- Cl-terminated Si0.5Ge0.5(100)-(2×1) (one Cl per dimer atom), reaction GeCl4 → GeCl3* + Cl* (opening one of the surface's Si-Ge bonds), 1.22 nm² cell: r2SCAN+rVV10 (remark: one random arrangement of the alloy) Ge-Ge separation at the saddle point (bond formed in the reaction) 3.16 Å, d_TS(Cl–Si) of the bond formed in the reaction 2.40 Å, d_TS(Ge–Cl) of the bond cleaved in the reaction 2.30 Å, d_TS(Ge–Si) of the bond cleaved in the reaction 3.32 Å, lower limit of the transition-state imaginary frequency 145 cm^-1, ZPE correction to the transition-state energy, relative to the separated reactants -0.01 eV